Computed values

We ran r2SCAN on a sheet of SnSe (tin selenide) [P21/m, #11] (4 layers) (remark: doubtful: the cells may differ in a second way, such as a distortion that only some of them made, so their differences needn't come from the stated change) and found that its average electron effective mass is 0.16 mₑ.

We ran r2SCAN+D3(BJ) on a sheet of Ga2Te5 [Cmc21] (2 layers) and found that its average electron effective mass is 0.23 mₑ.

When Cd2Hg2S5Zn [Cm, #8] is calculated with SOGGA, the average electron effective mass is 0.06 mₑ.

We ran PBEsol on BGa2P3 [P3m1, #156] and found that its average electron effective mass is 0.38 mₑ.

When Cd5HgS3SeTe2 [Cm, #8] is calculated with r2SCAN, the average electron effective mass is 0.10 mₑ.

We ran TASK on Al3Ga2P3Sb2 [Imm2, #44] (remark: doubtful) and found that its average electron effective mass is 0.39 mₑ.

When a sheet of H2S2SeTh2 [R-3m, #166] (2 layers) is calculated with r2SCAN+rVV10, the average electron effective mass is 0.66 mₑ.

We ran r2SCAN+D3(BJ) on NiO2 [P63mc] and found that its average electron effective mass is 0.85 mₑ.

When a sheet of ClSbSe [R-3m, #166] (3 layers) is calculated with HSE06+D3, the average electron effective mass is 0.20 mₑ.

We ran SG4 on Pb2SSnTe2 [P-3m1, #164] (remark: doubtful: the gap is so narrow that the bands may be inverted) and found that its average electron effective mass is 0.12 mₑ.

When a sheet of Hf2SSe3 [P2/m, #10] (2 layers) is calculated with rVV10, the average electron effective mass is 0.36 mₑ.

We ran PBEsol on Ga2In3P5 [C2, #5] and found that its average electron effective mass is 0.07 mₑ.